Computed values

ZrTi3O8 in Cmmm, neutral vacant zirconium site, 48-atom cell
functional: DFT (LDA)
mean outward shift of the defect site's first shell of neighbours: 0.119 Å
largest shift of a host atom: 0.179 Å

TaNbS2Te2 in P-6m2, neutral Te vacancy, 24-atom cell
functional: PBE+D3(BJ)
mean outward shift of the defect site's first shell of neighbours: -0.192 Å
largest shift of a host atom: 0.239 Å

In2Ga2AlAs5 in Cm, neutral vacant arsenic site (next to 3 Ga and 1 In), 30-atom cell
functional: DFT (r2SCAN)
mean outward shift of the defect site's first shell of neighbours: -0.190 Å
largest shift of a host atom: 0.982 Å

HfMoN2 in P-6m2, neutral Mo vacancy, 32-atom cell
functional: DFT (r2SCAN)
mean outward shift of the defect site's first shell of neighbours: 0.184 Å
largest shift of a host atom: 0.328 Å

Zr2OsCu in P4/mmm, neutral Cu vacancy, 32-atom cell
functional: DFT-PBE
mean outward shift of the defect site's first shell of neighbours: -0.045 Å
largest shift of a host atom: 0.046 Å

MgZn3O4 in P3m1, neutral vacant magnesium site, 32-atom cell
functional: DFT-PBE
mean outward shift of the defect site's first shell of neighbours: 0.215 Å
largest shift of a host atom: 0.217 Å

HfTiSi4 in P21/m, neutral hafnium on the titanium site, 24-atom cell
functional: DFT-PBEsol
mean outward shift of the defect site's first shell of neighbours: 0.042 Å
largest shift of a host atom: 0.063 Å

Sc2InN3 in P-3m1, neutral vacant nitrogen site (site 4 of 4), 36-atom cell
functional: DFT-PBE
mean outward shift of the defect site's first shell of neighbours: 0.024 Å
largest shift of a host atom: 0.056 Å

BaSrAl7Ge in P4mm, neutral Al vacancy (site 4 of 5), 30-atom cell
functional: DFT-PBE
mean outward shift of the defect site's first shell of neighbours: -0.199 Å
largest shift of a host atom: 0.249 Å

YScAlN3 in P3m1, neutral aluminum on the scandium site, 24-atom cell
functional: DFT (LDA)
mean outward shift of the defect site's first shell of neighbours: -0.064 Å
largest shift of a host atom: 0.098 Å

GaAlPSb in R3m, neutral gallium on the aluminum site, 28-atom cell
functional: DFT-PBE
mean outward shift of the defect site's first shell of neighbours: 0.013 Å
largest shift of a host atom: 0.026 Å

AlAg3 in Pm-3m, neutral vacant silver site, 32-atom cell
functional: DFT-PBE
mean outward shift of the defect site's first shell of neighbours: -0.055 Å
largest shift of a host atom: 0.081 Å

Zn2SSe in P-4m2, neutral vacant sulfur site, under -1% of biaxial strain in the (001) plane, 32-atom cell
functional: DFT-PBE
mean outward shift of the defect site's first shell of neighbours: -0.071 Å
largest shift of a host atom: 0.651 Å

TiIrSi2 in P21/m, neutral Ti-on-Si antisite (6-fold site), 32-atom cell
functional: DFT-PBEsol
mean outward shift of the defect site's first shell of neighbours: 0.083 Å
largest shift of a host atom: 0.135 Å

Ga4TeSeS2 in P3m1, neutral vacant gallium site (site 2 of 4), 32-atom cell
functional: PBE+D3(BJ)
mean outward shift of the defect site's first shell of neighbours: 0.011 Å
largest shift of a host atom: 0.398 Å

Sc2Ni2SnTe in R3m, neutral tin on the tellurium site, 24-atom cell
functional: DFT-PBEsol
mean outward shift of the defect site's first shell of neighbours: 0.024 Å
largest shift of a host atom: 0.055 Å

Ta2WTiSi4 in Pmm2, neutral tantalum on the titanium site, 32-atom cell
functional: DFT (r2SCAN)
mean outward shift of the defect site's first shell of neighbours: 0.015 Å
largest shift of a host atom: 0.043 Å

Ti3Hf2C2N3 in R3m, neutral vacant carbon site (next to 3 Hf and 3 Ti), 40-atom cell
functional: DFT-PBE
mean outward shift of the defect site's first shell of neighbours: 0.077 Å
largest shift of a host atom: 0.116 Å

PbMoO4 in C2/c, neutral vacant molybdenum site, 24-atom cell
functional: DFT-PBEsol
mean outward shift of the defect site's first shell of neighbours: 0.866 Å
largest shift of a host atom: 1.007 Å

In3GaPSb3 in Pmm2, neutral Sb vacancy (site 1 of 3), 32-atom cell
functional: DFT-PBEsol
mean outward shift of the defect site's first shell of neighbours: -0.241 Å
largest shift of a host atom: 0.735 Å

TaWMo2 in Fm-3m, neutral molybdenum on the tantalum site, 32-atom cell
functional: DFT-PBEsol
mean outward shift of the defect site's first shell of neighbours: -0.020 Å
largest shift of a host atom: 0.020 Å

ZnS in I-4m2, neutral Zn vacancy, under -1.2% of biaxial strain in the (001) plane, 32-atom cell
functional: DFT-PBE
mean outward shift of the defect site's first shell of neighbours: -0.050 Å
largest shift of a host atom: 0.079 Å

HfGe2SiO8 in P2, neutral vacant germanium site (site 2 of 2), 24-atom cell
functional: DFT-PBE
mean outward shift of the defect site's first shell of neighbours: 0.155 Å
largest shift of a host atom: 0.261 Å

In5GaN6 in P3m1, neutral vacant nitrogen site (site 6 of 6), 36-atom cell
functional: DFT-PBEsol
mean outward shift of the defect site's first shell of neighbours: -0.052 Å
largest shift of a host atom: 0.150 Å

Ga2AlN3 in Cm, neutral vacant gallium site (site 4 of 4), 24-atom cell
functional: DFT-PBEsol
mean outward shift of the defect site's first shell of neighbours: 0.172 Å
largest shift of a host atom: 0.180 Å

TlBiSe2 in R-3m, neutral vacant thallium site, 28-atom cell
functional: DFT-PBEsol
mean outward shift of the defect site's first shell of neighbours: 0.005 Å
largest shift of a host atom: 0.070 Å

ZrTa2HfN2 in P4mm, neutral tantalum on the hafnium site, 24-atom cell
functional: DFT-PBEsol
mean outward shift of the defect site's first shell of neighbours: -0.043 Å
largest shift of a host atom: 0.043 Å

Sb2Se2Te in R-3m, neutral vacant antimony site, 35-atom cell
functional: PBE+D3(BJ)
mean outward shift of the defect site's first shell of neighbours: -0.015 Å
largest shift of a host atom: 0.173 Å

TaCoW2 in F-43m, neutral vacant tantalum site, 32-atom cell
functional: DFT (r2SCAN)
remark: not the ground state
mean outward shift of the defect site's first shell of neighbours: -0.022 Å
largest shift of a host atom: 0.063 Å

W2MoGe2Si4 in Fmm2, neutral germanium on the silicon site (next to 1 Ge, 3 Mo, 4 Si and 2 W), 27-atom cell
functional: DFT (r2SCAN)
mean outward shift of the defect site's first shell of neighbours: 0.023 Å
largest shift of a host atom: 0.031 Å

HfZrC2 in R-3m, neutral vacant carbon site, 28-atom cell
functional: DFT-PBE
mean outward shift of the defect site's first shell of neighbours: 0.087 Å
largest shift of a host atom: 0.089 Å

Cd2Zn2S3Se in P3m1, neutral cadmium on the zinc site (site 3 of 4), 48-atom cell
functional: DFT-PBEsol
mean outward shift of the defect site's first shell of neighbours: 0.154 Å
largest shift of a host atom: 0.161 Å